Al2Se3 [Cc], F on Se's site, site 4a at 0.2 0.09 0.63
functional: r²SCAN with HSE06 band edges
E_ZPL (hole capture, initial charge 0): 1.81 eV
Franck–Condon shift for hole capture at charge 0: 1.18 eV
average phonon energy for hole capture in charge state 0: 30 meV
lower bound on the electron–phonon coupling strength (Huang–Rhys S) for hole capture at defect charge 0: 38.6
classical energy barrier for hole capture by multiphonon emission at charge 0: 0.09 eV
peak photon energy emitted if hole capture by the 0 charge state is radiative: 0.63 eV

ordered AlSb0.125As0.875 [F-43m, no. 216], aluminum-site vacancy, Wyckoff 16e, x = 0.13, y = 0.13, z = 0.13
functional: HSE06 hybrid DFT
remark: further charges may be stable
E_ZPL (hole capture, initial charge -2): 1.01 eV
Franck–Condon shift for hole capture at charge -2: 0.19 eV
average phonon energy for hole capture in charge state -2: 29 meV
lower bound on the electron–phonon coupling strength (Huang–Rhys S) for hole capture at defect charge -2: 6.3
classical energy barrier for hole capture by multiphonon emission at charge -2: 0.91 eV
peak photon energy emitted if hole capture by the -2 charge state is radiative: 0.82 eV